reaction Ru(acac)* → Ru(CH3C(O)CHC(CH2)O)* + H* on Ru(0001), acac: acetylacetonate
functional: rev-vdW-DF2
remark: this method puts whole depositions too far uphill
reaction energy at infinite separation of the adsorbed species: -0.72 eV

reaction MoO2(acac)2* → MoO(acac)2* + O* on Mo(110) precovered with 9.1 H per nm², 1.75 nm² cell, acac: acetylacetonate
functional: RPBE//rev-vdW-DF2
remark: the barrier may be too high, as the path starts above the reactants' lowest state; only an estimate, as no saddle converged; it binds differently on the clean surface
TS energy shift, covered minus clean surface, gas-referenced: 0.87 eV

m-ZrO2(-111) with 4.5 bridging OH nm⁻², after Br substitution of 3.0 OH nm⁻², reaction OH(surface) + 1/2 Br2(g) → Br(surface) + 1/2 O2(g) + 1/2 H2(g), surface area of 1.33 nm² per cell
functional: rev-vdW-DF2//r2SCAN+rVV10
remark: not checked against measurements
mean reaction energy between zero coverage and this coverage: 1.50 eV

corundum (alumina), H(i)-O(i), charge -1, C1 symmetry, local vibrational mode: the 2nd highest of 5, a bend or wag of H across its bond to O
functional: DFT (r2SCAN)
harm. freq.: 1270 cm-1
harmonic vibrational frequency (80-site supercell, single k-point): 1287 cm-1
harmonic vibrational frequency with ¹⁸O substituted for ¹⁶O at an O site 0.99 Å from the defect H atom: 1268 cm-1

amorphous InGaZnO4 surface at a coverage of 6.9 OH per nm², Cl atom (bonded to Si, and to In of the surface) of intact adsorbed Si2Cl6, adsorbate coverage of 0.86 per nm²
functional: r2SCAN ΔSCF on r2SCAN+rVV10 geometries
remark: its lab check passed, but had no case like this; one small patch, and a learned potential made the glass; the surface is metastable, as it has a lower form; at best metastable, as a reacted form is lower; a bond of the surface opens
Cl 2p3/2 XPS peak position on a binding-energy scale zeroed at the adsorbate-free surface's vacuum level and calibrated with one measured line: 204.68 eV

baddeleyite-type hafnium oxide, Mo(Hf)
functional: DFT (r2SCAN)
Q_Bader(Mo), q = +2: 2.86 e
Q_Bader(Mo), q = +1: 2.60 e
Q_Bader(Mo), q = 0: 2.32 e
Q_Bader(Mo), q = -1: 1.94 e
Q_Bader(Mo), q = -4: 0.89 e

a-Ta2O5 surface with OH coverage of 4.7 nm⁻², etch step *Ta + *OH + HF(g) → *Ta-F + H2O(g) (HF turning OH into H2O), at a site with one Ta that starts bonded to O at 1.88, O at 1.93, O at 1.98, O at 2.01, O at 2.02 and O at 2.14 Å, 1.27 nm² cell
functional: r2SCAN+rVV10
remark: not checked against measurements; a better way to the gas may need less; one patch of a glass that a learned potential made; the surface is metastable, as it has a lower form
desorption energy of the gas-phase product: 1.32 eV

neutral loss of CH2 on electron ionization of gaseous C2H3Cl (products: CHCl⁺ + CH2 + 2 e⁻), parent molecule: chloroethylene
functional: ωB97M-V//ωB97X-D3(BJ)
thermochemical threshold at 0 K: 16.16 eV

RuSi (ruthenium monosilicide) in Pm-3m, #221, freestanding 0.44-nm-thick (100)-oriented thin film, 3 atomic planes, top and bottom surfaces terminated by silicon
functional: RPBE on rescaled r2SCAN geometries
remark: this method missed its lab check on elements' work functions
Φ: 5.03 eV

the reaction Pt(CH3)3* → Pt(CH3)2* + CH3* on Pt(111)
functional: RPBE//rev-vdW-DF2
E_TS − E_IS, with the adsorbed reactant as initial state: 0.88 eV

β-Si3N4(0001) with 6.0 OH and 6.0 NH per nm², carrying the product of O-H* + MoF6 → O-MoF5* + HF, reaction MoF5* + H2 → MoHF4* + HF, 1.50 nm² cell
functional: r2SCAN+rVV10
remark: not checked against measurements; the slab has a lower form
transition-state energy relative to the adsorbed state: 1.38 eV
TS energy relative to separated reactants: 1.32 eV
reaction energy to the adsorbed products, relative to the separated reactants: 0.59 eV
reaction energy from the separated reactants to the separated products: 1.22 eV
product desorption energy: 0.63 eV

hydroxylated β-Ga2O3(010), with 5.8 terminal OH and 5.8 bridging OH per nm², reaction O-H* + SnBr4 → O-SnBr3* + HBr (first ligand exchange), 1.37 nm² cell
functional: r2SCAN+rVV10
zero-point vibrational contribution to the activation energy out of the adsorbed precursor state: -0.12 eV
zero-point energy correction to the transition-state energy relative to the separated reactants: -0.09 eV
zero-point vibrational energy (ZPVE) correction to the adsorption energy of the reactant before it reacts: 0.03 eV
difference in zero-point energy between the separated products and the separated reactants (products minus reactants): -0.13 eV